DFT results

Q: What does PBEsol ΔSCF on r2SCAN+rVV10 geometries give for a C atom (in C2H5OZn; bonded to 3 H and C) of the adsorbed product of the step O-ZnEt* + H2O2 → O-Zn(OEt)* + H2O (earlier: ZnEt2 binds at O-H and loses Et as C2H6) on (0001) face of wurtzite-structure ZnO after hydroxylation, carrying 5.6 OH bridges per nm² (at a coverage of 0.92/nm²) (remark: its lab check passed, but had no case like this; the slab has an unscreened polarization field; the slab's own field lowers the top's lines by roughly 0.2 eV against the substrate's; the product may have lower forms)?
A: The E_B(C 1s) (adsorbate-free surface E_vac = 0, calibrated to one experimental line) is 288.21 eV.

Task: estimate the PBEsol ΔSCF on r2SCAN+rVV10 geometries result for a C atom (in a molecule with no bond to the surface; bonded to 3 H and Si; one of 2 alike) of intact adsorbed SiMe2(NMe2)2 on amorphous Si3N4 surface with 4.3 NH2 and 4.3 NH groups per nm² (at a coverage of 0.86/nm²) (remark: its lab check passed, but had no case like this; one small patch, and a learned potential made the glass; the surface is metastable, as it has a lower form).
Answer: E_B(C 1s) (adsorbate-free surface E_vac = 0, calibrated to one experimental line) 289.02 eV

Q: What does HSE06 ΔSCF on r2SCAN+rVV10 geometries give for a C atom (bonded to 3 H and C; one of 3 alike) of intact adsorbed (3-aminopropyl)triethoxysilane on hydroxylated monoclinic ZrO2(-111), with 4.5 bridging OH per nm² (coverage 0.75 per nm²) (remark: its lab check passed, but had no case like this; a bond of the surface opens)?
A: The E_B(C 1s) (adsorbate-free surface E_vac = 0, calibrated to one experimental line) is 290.03 eV.

Q: What does r2SCAN ΔSCF on r2SCAN+rVV10 geometries give for a C atom (in a molecule with no bond to the surface; bonded to 2 H and 2 C; one of 2 alike) of intact adsorbed BuOH on (0001)-oriented α-Al2O3 with its surface hydroxylated to 15.3 bridging OH per nm² (at a coverage of 0.73/nm²)?
A: The E_B(C 1s) (adsorbate-free surface E_vac = 0, calibrated to one experimental line) is 289.55 eV.

Q: What does HSE06 ΔSCF on r2SCAN+rVV10 geometries give for a C atom (in C2HF3O2; bonded to 3 F and C) of reacted CF3COOH (turned into C3H4F3O2 (with CH3 from the slab, on Si)) on amorphous SiO2 slab with 2.1 –OSiMe3/nm² and 2.1 OH/nm² on its surface (at a coverage of 0.69/nm²) (remark: its lab check passed, but had no case like this; one small patch, and a learned potential made the glass; the surface is metastable, as it has a lower form; other products may be lower)?
A: The E_B(C 1s) (adsorbate-free surface E_vac = 0, calibrated to one experimental line) is 297.26 eV.

Task: estimate the HSE06 ΔSCF on r2SCAN+rVV10 geometries result for a C atom (bonded to 3 H and C; one of 2 alike) of intact adsorbed SiH3(NEt2) on hydroxylated m-HfO2(-111) slab with 2.3 singly coordinated and 2.3 bridge-bonded OH groups per nm² of surface (at a coverage of 0.76/nm²) (remark: its lab check passed, but had no case like this).
Answer: E_B(C 1s) (adsorbate-free surface E_vac = 0, calibrated to one experimental line) 289.55 eV

Q: What does r2SCAN ΔSCF on r2SCAN+rVV10 geometries give for a C atom (bonded to H, 2 C and Co; one of 5 alike) of intact adsorbed CoCp(CO)2 on clean GaN(10-10) surface (at a coverage of 1.01/nm²) (remark: its lab check passed, but had no case like this)?
A: The E_B(C 1s) (adsorbate-free surface E_vac = 0, calibrated to one experimental line) is 290.13 eV.

Q: What does RPBE ΔSCF on r2SCAN+rVV10 geometries give for a C atom (bonded to 3 H and C; one of 12 alike) of intact adsorbed Hf(OtBu)4 on clean (111) surface of copper (at a coverage of 0.67/nm²) (remark: its lab check passed, but had no case like this; a charge-transfer final state, so the main line may lie higher)?
A: The BE(C 1s) relative to the Fermi edge with single-line experimental calibration is 284.79 eV.

Task: estimate the r2SCAN ΔSCF on r2SCAN+rVV10 geometries result for a C atom (in C6H14N; bonded to 3 H and C; one of 4 alike) of the adsorbed product of the step SiH3(NiPr2) → SiH3* + NiPr2* on clean TiN(100) surface (at a coverage of 0.86/nm²) (remark: its lab check passed, but had no case like this; the product may have lower forms; the hole is probably overscreened in this small cell).
Answer: BE(C 1s) relative to the Fermi edge with single-line experimental calibration 285.34 eV

Q: What does PBEsol ΔSCF on r2SCAN+rVV10 geometries give for a C atom (in C11H24N3Zr; bonded to H, 2 C and Zr; one of 5 alike) of reacted ZrCp(NMe2)3 (turned into C11H24N3Zr (with H from the slab, on O)) on dimer-reconstructed Si0.5Ge0.5(100) bearing OH on Si and H on Ge in all dimers, in an alternating left-right pattern along the row (at a coverage of 0.82/nm²) (remark: its lab check passed, but had no case like this; one random arrangement of the alloy; other products may be lower)?
A: The E_B(C 1s) (adsorbate-free surface E_vac = 0, calibrated to one experimental line) is 289.33 eV.

Q: What does RPBE ΔSCF on r2SCAN+rVV10 geometries give for a C atom (bonded to 2 H and 2 C) of intact adsorbed CpH on NiSi(010) (clean surface, Pnma indexing, b = shortest axis) (at a coverage of 0.89/nm²) (remark: its lab check passed, but had no case like this; the thin slab distorts; the surface is metastable, as it has a lower form)?
A: The BE(C 1s) relative to the Fermi edge with single-line experimental calibration is 284.49 eV.

Task: estimate the HSE06 ΔSCF on r2SCAN+rVV10 geometries result for a C atom (bonded to 3 H and C) of intact adsorbed acetic acid on hydroxylated hexagonal La2O3(0001) surface at a coverage of 10.0 OH nm⁻² (at a coverage of 0.83/nm²) (remark: its lab check passed, but had no case like this; one of several forms of this termination; the surface is metastable, as it has a lower form; at best metastable, as a reacted form is lower; a bond of the surface opens; a little less sure, as it converged slowly).
Answer: E_B(C 1s) (adsorbate-free surface E_vac = 0, calibrated to one experimental line) 289.02 eV

Task: estimate the RPBE ΔSCF on r2SCAN+rVV10 geometries result for a C atom (in C2H6Al; bonded to 3 H and Al) of the adsorbed product of the step AlHMe2 → AlMe2* + H* on clean (110) surface of molybdenum (at a coverage of 0.89/nm²) (remark: its lab check passed, but had no case like this; the product may have lower forms).
Answer: BE(C 1s) relative to the Fermi edge with single-line experimental calibration 283.40 eV

Task: estimate the r2SCAN ΔSCF on r2SCAN+rVV10 geometries result for a C atom (bonded to H, 2 C and Pt, and to Co of the surface; one of 2 alike) of intact adsorbed Pt(MeCp)Me3 on clean (0001) surface of cobalt (at a coverage of 1.19/nm²) (remark: its lab check passed, but had no case like this; at best metastable, as a reacted form is lower).
Answer: BE(C 1s) relative to the Fermi edge with single-line experimental calibration 284.54 eV

Task: estimate the HSE06 ΔSCF on r2SCAN+rVV10 geometries result for a C atom (bonded to H, N and C; one of 2 alike) of intact adsorbed pyridine on clean InP(110) surface (at a coverage of 0.68/nm²) (remark: its lab check passed, but had no case like this; less sure, as electrons probably drifted into a level that the hole pulls down).
Answer: E_B(C 1s) (adsorbate-free surface E_vac = 0, calibrated to one experimental line) 291.19 eV

Q: What does PBEsol ΔSCF on r2SCAN+rVV10 geometries give for a C atom (bonded to 3 H and N; C-N 1.44 Å) of intact adsorbed SiH(NMe2)3 on clean C54-TiSi2(001) (at a coverage of 0.64/nm²) (remark: its lab check passed, but had no case like this; the thin slab distorts; the surface is metastable, as it has a lower form)?
A: The BE(C 1s) relative to the Fermi edge with single-line experimental calibration is 286.20 eV.

Task: estimate the r2SCAN ΔSCF on r2SCAN+rVV10 geometries result for a C atom (bonded to 3 H and C; one of 4 alike) of intact adsorbed Zr(NEtMe)4 on clean (0001) surface of ruthenium (at a coverage of 0.63/nm²) (remark: its lab check passed, but had no case like this).
Answer: BE(C 1s) relative to the Fermi edge with single-line experimental calibration 284.72 eV

Task: estimate the r2SCAN ΔSCF on r2SCAN+rVV10 geometries result for a C atom (in C2H6Al; bonded to 3 H and Al; C-Al 1.95 Å) of the adsorbed product of the step AlMe3 → AlMe2* + Me* on clean (110) face of TiO2 in the rutile structure (at a coverage of 0.87/nm²) (remark: its lab check passed, but had no case like this; the product may have lower forms).
Answer: E_B(C 1s) (adsorbate-free surface E_vac = 0, calibrated to one experimental line) 288.42 eV

Q: What does r2SCAN ΔSCF on r2SCAN+rVV10 geometries give for a C atom (bonded to 3 H and N; one of 8 alike) of intact adsorbed Sn(NMe2)4 on bare Ge(100) slab with p(2×2) dimer buckling (at a coverage of 0.78/nm²) (remark: its lab check passed, but had no case like this; at best metastable, as a reacted form is lower; less sure, as electrons probably drifted into a level that the hole pulls down)?
A: The E_B(C 1s) (adsorbate-free surface E_vac = 0, calibrated to one experimental line) is 291.09 eV.

Q: What does PBEsol ΔSCF on r2SCAN+rVV10 geometries give for a C atom (in CH3; bonded to 3 H, and to Si of the surface) of reacted AlMeCl2 (split into AlCl2 (on Co) and CH3 (on Si)) on bare CoSi2(111), ending in a Si-Co-Si trilayer (coverage 0.91 per nm²) (remark: its lab check passed, but had no case like this; other products may be lower)?
A: The BE(C 1s) relative to the Fermi edge with single-line experimental calibration is 283.11 eV.

Q: What does PBEsol ΔSCF on r2SCAN+rVV10 geometries give for a C atom (bonded to 3 H and Si; one of 3 alike) of intact adsorbed SiMe3Cl on clean (111) surface of platinum (at a coverage of 0.94/nm²) (remark: its lab check passed, but had no case like this; at best metastable, as a reacted form is lower)?
A: The BE(C 1s) relative to the Fermi edge with single-line experimental calibration is 283.50 eV.

Task: estimate the RPBE ΔSCF on r2SCAN+rVV10 geometries result for a C atom (in C5H5; bonded to H and 2 C, and to 2 Ta of the surface; one of 4 alike) of the adsorbed product of the step RuCp2 → Ru(C5H5)* + C5H5* on clean (110) surface of tantalum (at a coverage of 0.81/nm²) (remark: its lab check passed, but had no case like this; the product may have lower forms).
Answer: BE(C 1s) relative to the Fermi edge with single-line experimental calibration 284.13 eV

Q: What does RPBE ΔSCF on r2SCAN+rVV10 geometries give for a C atom (bonded to H, 2 C and Ru; C-C 1.44 to 1.48 Å, C-Ru 2.14 Å; one of 2 alike) of intact adsorbed Ru(EtCp)2 on clean (111) surface of palladium (at a coverage of 0.95/nm²) (remark: its lab check passed, but had no case like this; partly dissociated, with a bond stretched by over 18%)?
A: The BE(C 1s) relative to the Fermi edge with single-line experimental calibration is 283.94 eV.

Q: What does r2SCAN ΔSCF on r2SCAN+rVV10 geometries give for a C atom (in C2H6Al; bonded to 3 H and Al; one of 2 alike) of the adsorbed product of the step S-H* + AlMe3 → S-AlMe2* + CH4 on zinc-blende ZnS(110) with one H2S per top-layer Zn, one third dissociated to SH + H (at a coverage of 0.82/nm²) (remark: its lab check passed, but had no case like this; the surface is metastable, as it has a lower form; the product may have lower forms)?
A: The E_B(C 1s) (adsorbate-free surface E_vac = 0, calibrated to one experimental line) is 288.08 eV.

Task: estimate the PBEsol ΔSCF on r2SCAN+rVV10 geometries result for a C atom (in C5H7CuO2; bonded to O and 2 C, and to W of the surface) of the adsorbed product of the step Cu(acac)2 → Cu(acac)* + acac* on bare W(110) (coverage 0.88 per nm²) (remark: its lab check passed, but had no case like this; the product may have lower forms).
Answer: BE(C 1s) relative to the Fermi edge with single-line experimental calibration 285.10 eV

Q: What does HSE06 ΔSCF on r2SCAN+rVV10 geometries give for a C atom (bonded to 2 F and C) of intact adsorbed hexafluorobutadiene on clean AlN(10-10) surface (at a coverage of 1.08/nm²) (remark: its lab check passed, but had no case like this; at best metastable, as a reacted form is lower; less sure, as electrons probably drifted into a level that the hole pulls down)?
A: The E_B(C 1s) (adsorbate-free surface E_vac = 0, calibrated to one experimental line) is 294.90 eV.

Q: What does PBEsol ΔSCF on r2SCAN+rVV10 geometries give for a C atom (in CH3; bonded to 3 H, and to Si of the surface) of reacted AlMeCl2 (split into AlCl3 (with Cl from the slab, with no bond to the surface) and CH3 (on Si)) on Cl-covered Si(100)-p(2×1) with all dimers doubly occupied (one Cl per dimer Si) (at a coverage of 0.85/nm²) (remark: its lab check passed, but had no case like this; other products may be lower)?
A: The E_B(C 1s) (adsorbate-free surface E_vac = 0, calibrated to one experimental line) is 289.59 eV.